{"compound": "CHF₃ adsorbed on a free-standing hexagonal BN monolayer", "system": "adsorbed without dissociation, 0.74/nm²", "method": "r²SCAN+rVV10", "remark": "not checked against measurements", "adsorbate binding energy Eb (more negative = stronger binding) [eV]": -0.21}
{"compound": "orthorhombic molybdenum mononitride", "space_group": "Pnma, orthorhombic", "system": "vacancy-mediated migration of W, replacing molybdenum, paired with a molybdenum vacancy, with b < c < a", "method": "DFT-r2SCAN", "QB(W, TS) from Bader charge analysis [e]": 1.82, "local magnetic moment on W in the transition state [μB]": 0.01, "defect relaxation volume in the saddle-point configuration [Å³]": -1.2, "shortest W–N separation in the transition-state geometry [angstrom]": 2.07, "shortest W–Mo separation in the transition-state geometry [angstrom]": 2.64}
{"compound": "anatase TiO2 with 4 Ce for Ti in 8 formula units", "system": "one quasi-random cell, stress-free, space group P21, the ideal anatase cell's axes a ≤ b, single domain at 0 K and fixed strain", "method": "r²SCAN+rVV10 with PBEsol's Born charges and ε∞", "remark": "this method missed its lab check; the anatase cell is probably only metastable; the anatase cell is partly reconstructed; functionals disagree on how polar it is", "c-axis relative permittivity between −1 and +1 MV/cm": 29.2, "polarization change ΔP along c under an applied field of 1 MV/cm [μC/cm2]": 2.50, "energy storage density at 1 MV/cm along c [J/cm³]": 1.25}
{"compound": "free pair of neutral antimony and osmium atoms", "system": "lowest state found, referenced to the free atoms", "method": "scalar-relativistic ωB97M-V", "remark": "not checked against measurements", "two-body interaction energy at 0.4 Å separation [eV]": 8419.8, "two-body interaction energy at 0.45 Å separation [eV]": 5839.4, "two-body interaction energy at 0.5 Å separation [eV]": 4185.0, "two-body interaction energy at 0.6 Å separation [eV]": 2305.5, "two-body interaction energy at 0.7 Å separation [eV]": 1323.4, "two-body interaction energy at 0.8 Å separation [eV]": 781.3}